DFT results

## TaTi₅C₆ (C2/m)
DFT-r2SCAN results
bulk modulus: 276 GPa

## CuAu2NbSe4 (P-42m)
r²SCAN+rVV10 results
bulk modulus: 38 GPa

## wurtz-kesterite ZnAg₂SiS₄
DFT-r2SCAN results
bulk modulus: 67 GPa

## Na5WSbSe8 (C2)
r²SCAN+rVV10 results
bulk modulus: 18 GPa

## NiCuGe2 (Pmma)
DFT-r2SCAN results
bulk modulus: 129 GPa

## Ba2Ga2Se5 (Pbca)
r²SCAN+rVV10 results
bulk modulus: 37 GPa

## Ti₂HfN₃ (C2/c)
DFT-r2SCAN results
bulk modulus: 278 GPa

## AlLaGe₃O₉ (R3̄)
DFT-r2SCAN results
bulk modulus: 164 GPa

## Hf₅GaLa₃Se₃S₁₀ (C2/m)
DFT-PBEsol results
bulk modulus: 48 GPa

## MoTa₄C₅ (I4/m)
DFT-r2SCAN results
bulk modulus: 337 GPa

## Zr₂Y₂CeK₂O₁₀ (I4/mmm)
DFT-r2SCAN results
bulk modulus: 110 GPa

## In₃MgTe₄ (Pm3̄m)
r²SCAN+rVV10 results
bulk modulus: 51 GPa